{"formula": "Cl1 F2 Rb1", "sg": "I4/mcm", "xc": "r²SCAN+rVV10", "net magnetic moment [μB/atom]": 0.00}
{"formula": "Pd1 Si1 Zr1", "sg": "Pnma", "xc": "r²SCAN", "net magnetic moment [μB/atom]": 0.00}
{"formula": "CuSn2P2", "sg": "R-3m", "xc": "GGA-PBE", "net magnetic moment [μB/atom]": 0.00}
{"formula": "Na4SiO4", "sg": "P-1", "xc": "r²SCAN", "net magnetic moment [μB/atom]": 0.00}
{"formula": "cadmium tin diphosphide chalcopyrite", "xc": "r²SCAN", "net magnetic moment [μB/atom]": 0.00}
{"formula": "LuMg2AlSe5", "sg": "P-3m1", "xc": "r²SCAN", "net magnetic moment [μB/atom]": 0.00}
{"formula": "La1 Mg1 Pd1", "sg": "P-62m", "xc": "r²SCAN+rVV10", "net magnetic moment [μB/atom]": 0.00}
{"formula": "CsTiF4", "sg": "P4/nmm", "xc": "r²SCAN", "net magnetic moment [μB/atom]": 0.00}
{"formula": "N2 Ni1 W1", "sg": "P63/mmc", "xc": "r²SCAN+rVV10", "net magnetic moment [μB/atom]": 0.00}
{"formula": "Na2Ti2TeO8", "sg": "C2/m", "xc": "r²SCAN", "net magnetic moment [μB/atom]": 0.00}
{"formula": "tungsten trichloride (WCl3)", "sg": "P63/mcm", "xc": "r²SCAN+U+rVV10", "net magnetic moment [μB/atom]": 0.00}
{"formula": "Ni5B", "sg": "Cmcm", "xc": "r²SCAN", "net magnetic moment [μB/atom]": 0.00}
{"formula": "Li1 Lu2 Nb1 O6", "sg": "P21", "xc": "HSE", "net magnetic moment [μB/atom]": 0.00}
{"formula": "C1 Nb1 Ti1", "sg": "P3m1", "xc": "r²SCAN", "net magnetic moment [μB/atom]": 0.23}
{"formula": "Pt1 S1 Sn1", "sg": "Pca21", "xc": "vdW-DF3-opt2", "net magnetic moment [μB/atom]": 0.00}
{"formula": "KTaS3", "sg": "Pnma", "xc": "r²SCAN", "net magnetic moment [μB/atom]": 0.00}
{"formula": "GdCr2GaGe", "sg": "I4mm", "xc": "r²SCAN", "net magnetic moment [μB/atom]": 1.43}
{"formula": "As1 Fe1 Sb1", "sg": "P2/m", "xc": "r²SCAN", "net magnetic moment [μB/atom]": 0.15}
{"formula": "Ag1 Cl1 Cs2 Te1", "sg": "P63/mmc", "xc": "r²SCAN", "net magnetic moment [μB/atom]": 0.00}
{"formula": "As2 Cu2 Na3", "sg": "Pm", "xc": "r²SCAN", "remark": "the magnetic order is undecided", "net magnetic moment [μB/atom]": 0.05}
{"formula": "Ir1 Lu1 O6 Te1", "sg": "P312", "xc": "HSE", "net magnetic moment [μB/atom]": 0.00}
{"formula": "Fe1 Na1 O3", "sg": "Pm-3m", "xc": "r²SCAN+U", "net magnetic moment [μB/atom]": 0.90}
{"formula": "As1 Ca1 Cr1", "sg": "P4/nmm", "xc": "r²SCAN", "net magnetic moment [μB/atom]": 0.00}
{"formula": "C1 Ca8 Ge1", "sg": "Fm-3m", "xc": "GGA-PBE", "net magnetic moment [μB/atom]": 0.26}
{"formula": "Na2CuBe3As3", "sg": "Imm2", "xc": "HSEsol", "net magnetic moment [μB/atom]": 0.00}
{"formula": "Au1 Cl4 Li3", "sg": "P-1", "xc": "r²SCAN", "net magnetic moment [μB/atom]": 0.00}
{"formula": "Ni3Sb", "sg": "Pmmn", "xc": "r²SCAN", "net magnetic moment [μB/atom]": 0.00}
{"formula": "Co1 Ta2", "sg": "I4/mcm", "xc": "GGA-PBE", "net magnetic moment [μB/atom]": 0.00}
{"formula": "Ca3 Cu1", "sg": "Pnma", "xc": "GGA-PBE", "net magnetic moment [μB/atom]": 0.00}
{"formula": "Ta2WCAs", "sg": "Cmcm", "xc": "r²SCAN", "net magnetic moment [μB/atom]": 0.00}
{"formula": "Mn1 O6 Sr2 W1", "sg": "P21/c", "xc": "GGA-PBE", "net magnetic moment [μB/atom]": 0.00}
{"formula": "Hf1 S4 Sr1", "sg": "P42/mmc", "xc": "r²SCAN+rVV10", "net magnetic moment [μB/atom]": 0.00}